Computed values

| Crystal | Symmetry | Theory | m*_DOS,e [m_0] | Density of states effective mass of holes mdh [m_0] | Smallest vertical gap to the next band up among states near the conduction band edge [eV] | Effective electron mass mn* in the direction of lowest mass [m_0] | Largest principal value of the conduction-band effective mass tensor [m_0] | Energy of the lowest opposite-spin conduction state above the conduction band minimum [eV] |
|---|---|---|---|---|---|---|---|---|
| Pr6OsBr10 | P-1 | r2SCAN+rVV10 | 1.53 | 2.62 | 0.15 | 0.86 | 11.53 | 0.79 |
| KSrBiB2O6 | P2_1/m | r2SCAN+rVV10 | 1.00 | 3.37 | 0.00 | 0.57 | 0.67 | 0.00 |